Calculations on the band of the scissor of CH2 bonded to C and Si (one mode per cell) at the reacting site after the step O-H* + Si(nPr)(OMe)3 → O-Si(nPr)(OMe)2* + MeOH on α-cristobalite SiO2(101) slab bearing 4.9 single silanols (≡Si-OH) per square nanometer of surface (1.6 nm² cell) with GGA-PBEsol (remark: such values missed their lab check in r2SCAN+rVV10; the product may have lower forms) yield a harmonic frequency ω of 1365 cm^-1.